{"compound": "CH3CCHC(CH3)O(ads) → CH3CCHCCH3(ads) + O(ads) on Al-terminated NiAl(100)", "method": "harmonic transition-state theory on RPBE//rev-vdW-DF2", "remark": "a lower path, on which other bonds change too, may exist", "log10 of the forward rate constant in s⁻¹ (200 °C)": 8.0, "log10 of the forward rate constant in s⁻¹ (300 °C)": 8.9, "log10 of the forward rate constant in s⁻¹ (400 °C)": 9.6, "log10 of the backward rate constant in s⁻¹ (300 °C, per site at unit coverages)": -2.7}
{"compound": "the reaction Rh(hfac)(CO)2* → Rh(hfac)(CO)* + CO* on Rh(111) precovered with 2.5 CH3 per nm²", "system": "1.57 nm² cell, hfac: hexafluoroacetylacetonate", "method": "harmonic transition-state theory on RPBE//rev-vdW-DF2", "remark": "the search may have missed a lower arrangement of the layer; may be too fast, as any rise to the separated fragments isn't counted", "log10 of the forward rate constant in s⁻¹ (200 °C)": 12.5, "log10 of the forward rate constant in s⁻¹ (300 °C)": 12.7, "log10 of the forward rate constant in s⁻¹ (400 °C)": 12.8, "log10 of the reaction probability per collision from the gas (300 °C, if the layer doesn't block it)": -3.2}
{"compound": "conversion of Ir(acac)(CO)2* to co-adsorbed Ir(CO)2* and acac* on Ir(211) covered beforehand with 7.7 CO per nm²", "system": "1.82 nm² cell, acac: acetylacetonate", "method": "harmonic transition-state theory on rev-vdW-DF2", "remark": "this method missed its lab check on clean surfaces' barriers; an adsorbed state may be short-lived; it may split as it lands; may be too fast, as any rise to the separated fragments isn't counted", "log10 of the forward rate constant in s⁻¹ (200 °C)": 11.1, "log10 of the forward rate constant in s⁻¹ (300 °C)": 11.6, "log10 of the forward rate constant in s⁻¹ (400 °C)": 11.9}
{"compound": "Ru(CO)4* + O* → Ru(CO)3* + CO2* on Ru(0001) (10.1 O/nm² precoverage)", "system": "1.59 nm² cell", "method": "harmonic transition-state theory on rev-vdW-DF2", "remark": "this method missed its lab check on clean surfaces' barriers; a ligand is bound by another atom than usual; the barrier may be too high, as the path starts above the reactants' lowest state; the barrier may be too low, as DFT didn't follow the whole path; DFT didn't follow the whole path; may be too fast, as any rise to the separated fragments isn't counted", "log10 of the forward rate constant in s⁻¹ (200 °C, per site at unit coverages)": -9.5, "log10 of the forward rate constant in s⁻¹ (300 °C, per site at unit coverages)": -5.4, "log10 of the forward rate constant in s⁻¹ (400 °C, per site at unit coverages)": -2.5}
{"compound": "Hf(NH2)Br3 + H → Hf(NH2)Br2 + HBr reaction with all species adsorbed on Hf/N-terminated HfN(100)", "method": "harmonic transition-state theory on optB88-vdW//rev-vdW-DF2", "remark": "the same calculation in rev-vdW-DF2 missed its lab check on barriers; a lower path, on which other bonds change too, may exist; freeing the products takes more than this barrier; a reactant or product has no intact minimum", "log10 of the forward rate constant in s⁻¹ (200 °C, per site at unit coverages)": -21.2, "log10 of the forward rate constant in s⁻¹ (300 °C, per site at unit coverages)": -15.1, "log10 of the forward rate constant in s⁻¹ (400 °C, per site at unit coverages)": -10.9}
{"compound": "reaction Cu(P(CH3)3)(acac)* → Cu(acac)* + P(CH3)3* on Al/Cu-terminated θ-CuAl2(101)", "system": "acac: acetylacetonate", "method": "harmonic transition-state theory on rev-vdW-DF2", "remark": "this method missed its lab check on barriers", "log10 of the forward rate constant in s⁻¹ (200 °C)": 10.1, "log10 of the forward rate constant in s⁻¹ (300 °C)": 10.5, "log10 of the forward rate constant in s⁻¹ (400 °C)": 10.9, "log10 of the backward rate constant in s⁻¹ (300 °C, per site at unit coverages)": 5.2, "log10 of the reaction probability per collision from the gas (300 °C)": 0.0}
{"compound": "N2(ads) → 2 N(ads) on Mo(321) covered with 12.6 NH nm⁻²", "system": "1.11 nm² cell", "method": "harmonic transition-state theory on optB88-vdW//rev-vdW-DF2", "remark": "the same calculation in rev-vdW-DF2 missed its lab check on clean surfaces' barriers; the barrier may be too high, as the path starts above the reactants' lowest state; the layer rearranges into a higher form than its reference, and a lower one may exist", "log10 of the forward rate constant in s⁻¹ (200 °C)": 2.5, "log10 of the forward rate constant in s⁻¹ (300 °C)": 4.1, "log10 of the forward rate constant in s⁻¹ (400 °C)": 5.2, "log10 of the backward rate constant in s⁻¹ (300 °C, per site at unit coverages)": -11.0}
{"compound": "splitting of surface-bound SiHCl3 into surface-bound SiHCl2 and one chlorine adatom on the Si termination of C54-TiSi2(111) precovered with CH3 at an areal density of 8.8 nm⁻²", "system": "1.36 nm² cell", "method": "harmonic transition-state theory on optB88-vdW//rev-vdW-DF2", "remark": "the same calculation in rev-vdW-DF2 missed its lab check on clean surfaces' barriers; the surface itself rearranges; the layer rearranges into a higher form than its reference, and a lower one may exist; may include a further rebuilding of the surface; a lower path may have been missed; may be too fast, as any rise to the separated fragments isn't counted", "log10 of the forward rate constant in s⁻¹ (200 °C)": -11.6, "log10 of the forward rate constant in s⁻¹ (300 °C)": -7.4, "log10 of the forward rate constant in s⁻¹ (400 °C)": -4.5, "log10 of the reaction probability per collision from the gas (300 °C, if the layer doesn't block it)": -19.4}
{"compound": "the reaction Si2Cl6* → SiCl2SiCl3* + Cl* on Co/Si-terminated CoSi(100) precovered with 20.5 Co per nm²", "system": "1.17 nm² cell", "method": "harmonic transition-state theory on RPBE//rev-vdW-DF2", "remark": "it may split as it lands; may be too fast, as any rise to the separated fragments isn't counted; further bonds break past the saddle; the reactant is unbound in this method, so this means little", "log10 of the forward rate constant in s⁻¹ (200 °C)": 9.4, "log10 of the forward rate constant in s⁻¹ (300 °C)": 9.9, "log10 of the forward rate constant in s⁻¹ (400 °C)": 10.3}
{"compound": "dissociation of adsorbed SiH4 into SiH3* and H* on Si-terminated CoSi2(111) bearing 1.3 ⁱPr-amd per nm²", "system": "1.49 nm² cell, iPr-amd: N,N'-diisopropylacetamidinate", "method": "harmonic transition-state theory on RPBE//rev-vdW-DF2", "remark": "the reactant is unbound in this method, so this means little", "log10 of the forward rate constant in s⁻¹ (200 °C)": -1.9, "log10 of the forward rate constant in s⁻¹ (300 °C)": 0.4, "log10 of the forward rate constant in s⁻¹ (400 °C)": 2.1}
{"compound": "the reaction Al(C2H5)3* → Al(C2H5)2* + C2H5* on Al-terminated RuAl(100) precovered with 1.9 PF3 per nm²", "system": "1.07 nm² cell", "method": "harmonic transition-state theory on r²SCAN+rVV10//rev-vdW-DF2", "remark": "the same calculation in rev-vdW-DF2 missed its lab check on clean surfaces' barriers; an adsorbed state may be short-lived; no saddle, and the path may rise further; may be too fast, as any rise to the separated fragments isn't counted", "log10 of the forward rate constant in s⁻¹ (200 °C)": 4.9, "log10 of the forward rate constant in s⁻¹ (300 °C)": 6.2, "log10 of the forward rate constant in s⁻¹ (400 °C)": 7.1}
{"compound": "surface reaction ZrBr2* + H* → ZrBr* + HBr* on D0₂₃-structured ZrAl3(110) terminated by Al", "method": "harmonic transition-state theory on optB88-vdW//rev-vdW-DF2", "remark": "the same calculation in rev-vdW-DF2 missed its lab check on barriers", "log10 of the forward rate constant in s⁻¹ (200 °C, per site at unit coverages)": -8.5, "log10 of the forward rate constant in s⁻¹ (300 °C, per site at unit coverages)": -4.7, "log10 of the forward rate constant in s⁻¹ (400 °C, per site at unit coverages)": -2.0, "log10 of the backward rate constant in s⁻¹ (300 °C, per site at unit coverages)": 12.3}
{"compound": "reaction Ni(tmeda)Cl2* + Al* → Ni(tmeda)Cl* + AlCl* on Al-terminated Ni2Al3(10-11)", "system": "tmeda: tetramethylethylenediamine", "method": "harmonic transition-state theory on r²SCAN+rVV10//rev-vdW-DF2", "remark": "the same calculation in rev-vdW-DF2 missed its lab check on barriers; the barrier may be too low, as DFT didn't follow the whole path", "log10 of the forward rate constant in s⁻¹ (200 °C, per site at unit coverages)": 5.0, "log10 of the forward rate constant in s⁻¹ (300 °C, per site at unit coverages)": 6.4, "log10 of the forward rate constant in s⁻¹ (400 °C, per site at unit coverages)": 7.4, "log10 of the backward rate constant in s⁻¹ (300 °C, per site at unit coverages)": 3.4}
{"compound": "the reaction SiO* → O* + Si* on Si-terminated Mo3Si(110) precovered with 17.7 Si per nm²", "system": "1.35 nm² cell", "method": "harmonic transition-state theory on r²SCAN+rVV10//rev-vdW-DF2", "remark": "the same calculation in rev-vdW-DF2 missed its lab check on clean surfaces' barriers; the surface itself rearranges; the barrier may be too high, as the path starts above the reactants' lowest state; the search may have missed a lower arrangement of the layer", "log10 of the forward rate constant in s⁻¹ (200 °C)": 2.7, "log10 of the forward rate constant in s⁻¹ (300 °C)": 4.4, "log10 of the forward rate constant in s⁻¹ (400 °C)": 5.7, "log10 of the backward rate constant in s⁻¹ (300 °C, per site at unit coverages)": 1.9}
{"compound": "SiH3CH3* dissociation to SiH2CH3* + H* on the (112) face of Si-terminated tetragonal MoSi2 carrying 2.4 (CH3)3CN per nm²", "system": "1.65 nm² cell", "method": "harmonic transition-state theory on RPBE//rev-vdW-DF2", "remark": "the reactant is unbound in this method, so this means little", "log10 of the forward rate constant in s⁻¹ (200 °C)": -7.8, "log10 of the forward rate constant in s⁻¹ (300 °C)": -4.6, "log10 of the forward rate constant in s⁻¹ (400 °C)": -2.4}
{"compound": "dissociation of adsorbed SiF3CH3 into adsorbed CH3 and SiF3 on Si-terminated ZrSi2(021) (lattice parameters c < a < b)", "method": "harmonic transition-state theory on rev-vdW-DF2", "remark": "this method missed its lab check on barriers", "log10 of the forward rate constant in s⁻¹ (200 °C)": -4.0, "log10 of the forward rate constant in s⁻¹ (300 °C)": -1.3, "log10 of the forward rate constant in s⁻¹ (400 °C)": 0.5, "log10 of the backward rate constant in s⁻¹ (300 °C, per site at unit coverages)": -8.5, "log10 of the reaction probability per collision from the gas (300 °C)": -14.6}